At the r2SCAN+rVV10 with HSE06 band edges level, an orthorhombic BaTiO3(010)/RbAu(110) stack, lattice match 3 shows a valence offset (film less substrate) of -2.91 eV and a conduction offset (film less substrate) of 0.424 eV.
At the r2SCAN+rVV10 with HSE06 band edges level, a SrTiO3(110)/InN(11-20) stack, lattice match 2 shows a valence offset (film less substrate) of -1.41 eV and a conduction offset (film less substrate) of 1.24 eV.
According to r2SCAN+rVV10 with HSE06 band edges, a RbLuS2(0001)/cubic ZnS(111)A stack has a valence offset (film less substrate) of 3.08 eV and a conduction offset (film less substrate) of 2.90 eV.
At the r2SCAN+rVV10 with HSE06 band edges level, a SmSF(001)/SrMoO4(001) stack (remark: 4f levels left out) shows a valence offset (film less substrate) of 2.07 eV and a conduction offset (film less substrate) of -1.08 eV.
According to r2SCAN+rVV10 with HSE06 band edges, a SrSb2O6(11-20)/La2O2Se(0001) stack has a valence offset (film less substrate) of -2.64 eV and a conduction offset (film less substrate) of -1.05 eV.
At the r2SCAN+rVV10 with HSE06 band edges level, a BiOI(001)/SrTiO3(100) stack shows a valence offset (film less substrate) of -0.435 eV and a conduction offset (film less substrate) of -1.76 eV.
According to r2SCAN+rVV10 with HSE06 band edges, F-43m InAs(110) on Fm-3m BaF2(110) has a valence offset (film less substrate) of 5.06 eV and a conduction offset (film less substrate) of -3.49 eV.
According to r2SCAN+rVV10 with HSE06 band edges, a RbAu(110)/RuGe(110) stack has a valence offset (film less substrate) of -0.294 eV and a conduction offset (film less substrate) of -0.664 eV.
At the r2SCAN+rVV10 with HSE06 band edges level, a GaSe(0001) [P63/mmc]/Si(100) stack, lattice match 3 shows a valence offset (film less substrate) of -0.532 eV and a conduction offset (film less substrate) of 0.146 eV. In experiments on the interface of Si with GaSe, the valence band offset is 0.74 eV (in size, amorphous Si on cleaved GaSe, photoemission) and the conduction band offset is 0.2 eV (in size, amorphous Si on cleaved GaSe, photoemission).
At the r2SCAN+rVV10 with HSE06 band edges level, a ScNbO4(110)/InGaAs2(100) [zincblende (110)] stack shows a valence offset (film less substrate) of -3.46 eV and a conduction offset (film less substrate) of 1.12 eV.
According to r2SCAN+rVV10 with HSE06 band edges, Fm-3m BaF2(110) on Pnnm InS(010), fit 4 has a valence offset (film less substrate) of -3.51 eV and a conduction offset (film less substrate) of 3.44 eV.
At the r2SCAN+rVV10 with HSE06 band edges level, a SnO2(110)/Cu2CdSnTe4(101) stack shows a valence offset (film less substrate) of -2.95 eV and a conduction offset (film less substrate) of -0.613 eV.
According to r2SCAN+rVV10 with HSE06 band edges, Pmc21 AlGaN2(100) [wurtzite (11-20)] on Fm-3m LaN(100) has a valence offset (film less substrate) of -0.706 eV and a conduction offset (film less substrate) of 3.04 eV.
According to r2SCAN+rVV10 with HSE06 band edges, a ZnTe(110)/Li3NbO4(110) stack has a valence offset (film less substrate) of 2.98 eV and a conduction offset (film less substrate) of -0.465 eV.
At the r2SCAN+rVV10 with HSE06 band edges level, I4/mmm Ba2ZnN2(110) on F-43m CdS(110), fit 2 shows a valence offset (film less substrate) of 1.33 eV and a conduction offset (film less substrate) of 0.403 eV.
According to r2SCAN+rVV10 with HSE06 band edges, a ZnGa2O4(110)/cubic La2O3(110) stack has a valence offset (film less substrate) of -0.853 eV and a conduction offset (film less substrate) of -1.34 eV.
According to r2SCAN+rVV10 with HSE06 band edges, F-43m CdSe(110) on Fm-3m Rb2O(111) has a valence offset (film less substrate) of -1.26 eV and a conduction offset (film less substrate) of -2.62 eV.
At the r2SCAN+rVV10 with HSE06 band edges level, a MgWO4(11-1)/hexagonal CuI(10-10) stack shows a valence offset (film less substrate) of -3.73 eV and a conduction offset (film less substrate) of -1.51 eV.
At the r2SCAN+rVV10 with HSE06 band edges level, a Ca4Sb2O(001)/tetragonal BaTiO3(100) stack shows a valence offset (film less substrate) of 3.69 eV and a conduction offset (film less substrate) of 1.77 eV.
According to r2SCAN+rVV10 with HSE06 band edges, a CaMoO4(001)/cubic C(110) stack, lattice match 3 has a valence offset (film less substrate) of -2.60 eV and a conduction offset (film less substrate) of -3.09 eV.
According to r2SCAN+rVV10 with HSE06 band edges, a trigonal SiO2(10-10)/Ca2Al2O5(010) stack has a valence offset (film less substrate) of -1.47 eV and a conduction offset (film less substrate) of 1.11 eV.
At the r2SCAN+rVV10 with HSE06 band edges level, a Si(111)/MgAl2C2(0001) stack shows a valence offset (film less substrate) of 0.285 eV and a conduction offset (film less substrate) of -1.13 eV.
According to r2SCAN+rVV10 with HSE06 band edges, F-43m InSb(110) on I-42d ZnSnP2(110) has a valence offset (film less substrate) of 0.418 eV and a conduction offset (film less substrate) of -1.21 eV.
At the r2SCAN+rVV10 with HSE06 band edges level, a NaMgAs(001)/tetragonal ZrO2(100) stack, lattice match 2 shows a valence offset (film less substrate) of 3.35 eV and a conduction offset (film less substrate) of -0.584 eV.